{"formula": "Eu3GaO6", "sg": "Cmc21", "case": "at 300 K", "xc": "DFT-r2SCAN", "phonon frequency below which 50% of the heat is carried [cm-1]": 50, "phonon frequency below which 90% of the heat is carried [cm-1]": 124}
{"formula": "Sr3CrN3", "sg": "P63/m, no. 176", "xc": "DFT-r2SCAN", "percent a-axis strain at 1% volumetric strain": 0.46, "linear strain along c (%) per 1% increase in volume": 0.09}